TiOBr (Pmmn, no. 59), atomically thin sheet, 1 monolayer / r2SCAN+D3(BJ) / average distance from each atom to its closest neighbor: 2.211 Å / distance between the outermost atomic planes: 5.154 Å / cell parameter a: 3.370 Å / b-axis lattice constant: 4.043 Å
SnBiSbTe4 (R3m, no. 160), atomically thin sheet, 1 monolayer / rev-vdW-DF2 / average distance from each atom to its closest neighbor: 3.089 Å / distance between the outermost atomic planes: 11.24 Å / cell parameter a: 4.373 Å
beta-SbO2(110), 7.9 Å slab / r²SCAN / average distance from each atom to its closest neighbor: 1.955 Å / separation of the film's two opposite outermost atomic planes: 6.887 Å / minimum distance between any two atoms: 1.925 Å
corundum-type In2O3(0001) (R-3c, no. 167), 4.9 Å slab / r²SCAN / average distance from each atom to its closest neighbor: 2.031 Å / separation of the film's two opposite outermost atomic planes: 3.180 Å / minimum distance between any two atoms: 1.998 Å
TlBiTe2(11-20) (R-3m, no. 166), 6.7 Å slab / PBEsol / average distance from each atom to its closest neighbor: 3.127 Å / separation of the film's two opposite outermost atomic planes: 4.576 Å / minimum distance between any two atoms: 3.032 Å
LuVAs2Cl2 (Pm, no. 6), atomically thin sheet, 1 monolayer / PBE+D3(BJ) / average distance from each atom to its closest neighbor: 2.450 Å / distance between the outermost atomic planes: 3.622 Å / cell parameter a: 3.524 Å / b-axis lattice constant: 6.314 Å
ordered GaP0.4As0.6(11-20) (R3m, no. 160), 3.9 Å slab / PBEsol / average distance from each atom to its closest neighbor: 2.344 Å / separation of the film's two opposite outermost atomic planes: 2.597 Å / minimum distance between any two atoms: 2.284 Å
BaAgBi(11-20) (P63/mmc, no. 194), 7.4 Å slab / r²SCAN / average distance from each atom to its closest neighbor: 3.025 Å / separation of the film's two opposite outermost atomic planes: 5.353 Å / minimum distance between any two atoms: 2.769 Å
W2CrMoO12 (Cm, no. 8), atomically thin sheet, N = 2 layers / rVV10 (remark: doubtful) / average distance from each atom to its closest neighbor: 1.749 Å / distance between the outermost atomic planes: 13.62 Å / mean spacing of neighbouring layers: 7.222 Å
ordered Mg0.25Zn0.75O(11-20) (P3m1, no. 156), 6.5 Å slab / PBEsol / average distance from each atom to its closest neighbor: 1.905 Å / separation of the film's two opposite outermost atomic planes: 4.950 Å / minimum distance between any two atoms: 1.857 Å
NbSi2, thin film exposing the (0001) face, around 9 angstroms thick, outermost niobium swapped out for titanium / PBEsol / average distance from each atom to its closest neighbor: 2.562 Å / distance between the outermost atomic planes: 6.587 Å / distance from a substituted site to the nearest host atom in the film: 2.560 Å
AuAlS3 (Cc), (010) surface, 5.6 Å film / PBEsol / average distance from each atom to its closest neighbor: 2.248 Å / separation of the film's two opposite outermost atomic planes: 3.869 Å / minimum distance between any two atoms: 2.146 Å
InGaAlP3(010) (Cm, no. 8), 7.9 Å slab / PBEsol / average distance from each atom to its closest neighbor: 2.367 Å / separation of the film's two opposite outermost atomic planes: 6.472 Å / minimum distance between any two atoms: 2.317 Å
MnFeGe4(100) (I422, no. 97), 5.8 Å slab / PBEsol / average distance from each atom to its closest neighbor: 2.412 Å / separation of the film's two opposite outermost atomic planes: 4.279 Å / minimum distance between any two atoms: 2.394 Å
PtPd3Ni2Si3 (Amm2), (010) surface, 15.8 Å film / PBEsol / average distance from each atom to its closest neighbor: 2.340 Å / separation of the film's two opposite outermost atomic planes: 14.64 Å / minimum distance between any two atoms: 2.268 Å
ZnTe(110), 10.7 Å slab / PBEsol / average distance from each atom to its closest neighbor: 2.595 Å / separation of the film's two opposite outermost atomic planes: 8.993 Å / minimum distance between any two atoms: 2.574 Å